gas-phase dissociative electron attachment e⁻ + SbH2(NMe2) → SbH2⁻ + NMe2 by r²SCAN-D4//ωB97X-D3(BJ) (remark: not checked against measurements) → 0 K thermochemical limit for the reaction 0.52 eV
gas-phase electron-impact dissociative ionization ClF5 + e⁻ → F⁺ + ClF4 + 2e⁻ by ωB97M-V//ωB97X-D3(BJ) (remark: not checked against measurements) → 0 K thermochemical limit for the reaction 19.20 eV
gas-phase dissociative electron attachment e⁻ + SnMe3(dmae) → SnMe3⁻ + dmae, dmae: 2-dimethylaminoethoxo by r²SCAN-D4//ωB97X-D3(BJ) (remark: not checked against measurements) → 0 K thermochemical limit for the reaction 1.66 eV
dissociative electron ionisation of an isolated SnFCl3 molecule into SnFCl2⁺, atomic chlorine and 2 outgoing electrons by ωB97M-V//ωB97X-D3(BJ) (remark: not checked against measurements) → 0 K thermochemical limit for the reaction 12.61 eV
gas-phase dissociative ionization e⁻ + IrMeF → IrMe + F⁺ + 2 e⁻ by r²SCAN-D4//ωB97X-D3(BJ) (remark: not checked against measurements; a ground state's spin is unsure) → 0 K thermochemical limit for the reaction 21.74 eV
gas-phase dissociative ionization e⁻ + MoCp(CO) → Mo(CO) + Cp⁺ + 2 e⁻ by r²SCAN-D4//ωB97X-D3(BJ) (remark: not checked against measurements; a ground state's spin is unsure) → 0 K thermochemical limit for the reaction 12.04 eV
gas-phase GaF(OH)⁺ production via e⁻ + GaF(OH)2 → GaF(OH)⁺ + OH + 2e⁻ by CCSD(T)//ωB97X-D3(BJ) (remark: not checked against measurements) → 0 K thermochemical limit for the reaction 12.87 eV
electron-induced ion-pair dissociation of gaseous Te(CF3)2 into CF3⁺ and Te(CF3)⁻ by r²SCAN-D4//ωB97X-D3(BJ) (remark: not checked against measurements) → 0 K thermochemical limit for the reaction 8.60 eV
gas-phase dissociative electron attachment e⁻ + MoCl5(NHMe) → MoCl5 + NHMe⁻ by PBE0-D3(BJ)//ωB97X-D3(BJ) (remark: not checked against measurements) → 0 K thermochemical limit for the reaction 1.13 eV
gas-phase dissociative electron attachment e⁻ + WCl5(OiPr) → WCl5 + OiPr⁻ by B2GP-PLYP-D3(BJ)//ωB97X-D3(BJ) (remark: not checked against measurements) → 0 K thermochemical limit for the reaction 1.51 eV
gas-phase dissociative ionization e⁻ + c-Si6H12 → H11Si6 (SMILES [SiH]1[SiH2][SiH2][SiH2][SiH2][SiH2]1) + H⁺ + 2 e⁻, parent molecule: cyclohexasilane by B2GP-PLYP-D3(BJ)//ωB97X-D3(BJ) (remark: not checked against measurements) → 0 K thermochemical limit for the reaction 17.09 eV
gas-phase ion-pair formation e⁻ + AsH2(tBu) → AsH(tBu)⁺ (rearranged) + H⁻ + e⁻ by r²SCAN-D4//ωB97X-D3(BJ) (remark: not checked against measurements) → 0 K thermochemical limit for the reaction 10.06 eV
gas-phase ion-pair formation e⁻ + AlMe2(nPr) → AlMe2⁺ + nPr⁻ + e⁻ by PBE0-D3(BJ)//ωB97X-D3(BJ) (remark: not checked against measurements) → 0 K thermochemical limit for the reaction 9.53 eV
the gas-phase dissociative ionization e⁻ + BH3(OH2) → BH2(OH2) + H⁺ + 2 e⁻ by ωB97M-V//ωB97X-D3(BJ) (remark: not checked against measurements) → 0 K thermochemical limit for the reaction 17.87 eV
gas-phase electron-impact dissociative ionization CH3CF2 + e⁻ → F⁺ + CH3CF + 2e⁻, parent molecule: 1,1-difluoroethyl radical by CCSD(T)//ωB97X-D3(BJ) (remark: not checked against measurements) → 0 K thermochemical limit for the reaction 21.92 eV
the gas-phase dissociative electron attachment e⁻ + Be(OH)2 → Be(OH) + OH⁻ by ωB97M-V//ωB97X-D3(BJ) (remark: not checked against measurements) → 0 K thermochemical limit for the reaction 4.26 eV
gas-phase dissociative electron attachment e⁻ + PhNMe2 → C7H8N (SMILES C[N]c1ccccc1) + CH3⁻, parent molecule: N,N-dimethylaniline by PBE0-D3(BJ)//ωB97X-D3(BJ) (remark: not checked against measurements) → 0 K thermochemical limit for the reaction 2.97 eV
gas-phase dissociative ionization e⁻ + ZrCpH → ZrH + Cp⁺ + 2 e⁻ by PBE0-D3(BJ)//ωB97X-D3(BJ) (remark: not checked against measurements; a ground state's spin is unsure) → 0 K thermochemical limit for the reaction 12.87 eV
gas-phase dissociative ionization e⁻ + Ir(EtCp)(C2H4)2 → Ir(C2H4)2 + EtCp⁺ + 2 e⁻ by PBE0-D3(BJ)//ωB97X-D3(BJ) (remark: not checked against measurements; a ground state's spin is unsure) → 0 K thermochemical limit for the reaction 11.60 eV
MgCl⁺ + SH⁻ channel in the electron-impact ion-pair dissociation of gas-phase MgCl(SH) by r²SCAN-D4//ωB97X-D3(BJ) (remark: not checked against measurements) → 0 K thermochemical limit for the reaction 9.00 eV
electron-induced ion-pair dissociation of gaseous Rh(CO)(PH3) into PH3⁺ and Rh(CO)⁻ by ωB97M-V//ωB97X-D3(BJ) (remark: not checked against measurements; unsure, as CCSD(T) disagrees) → 0 K thermochemical limit for the reaction 10.32 eV
the gas-phase ion-pair formation e⁻ + SbH(NHMe)2 → SbH(NHMe)⁻ + NHMe⁺ (rearranged) + e⁻ by B2GP-PLYP-D3(BJ)//ωB97X-D3(BJ) (remark: not checked against measurements) → 0 K thermochemical limit for the reaction 7.37 eV
dissociation of an isolated MoO2Br molecule into MoOBr and O⁻ upon capture of a free electron by PBE0-D3(BJ)//ωB97X-D3(BJ) (remark: not checked against measurements) → 0 K thermochemical limit for the reaction 4.65 eV
dissociation of an isolated RhHF2 molecule into RhHF and F⁻ upon capture of a free electron by r²SCAN-D4//ωB97X-D3(BJ) (remark: not checked against measurements) → 0 K thermochemical limit for the reaction 1.02 eV